Calculated properties

Formula & Space group & Method & Remark & Hole conductivity effective mass (directional harmonic mean) [m0] \\
\hline
IrPTe & P2$_1$3, No. 198 & LAK & - & 0.361 \\
YSeI & Pmmn, No. 59 & r2SCAN+rVV10 & doubtful & 0.840 \\